DFT results

With PET-OMat-S (machine-learned potential), we obtain for tetragonal perovskite strontium hafnium oxide (+4.5% (100) biaxial strain) a mean atomic volume of 14.7 Å^3/atom.